DFT results

compound & space group & method & remark & structural energy difference relative to the Pc form [meV atom⁻¹] \\
\hline
tetragonal Ag$_{3}$BiSe$_{4}$ & I-42m & WC & doubtful: it includes the strain energy of another functional's geometry & -18.45 \\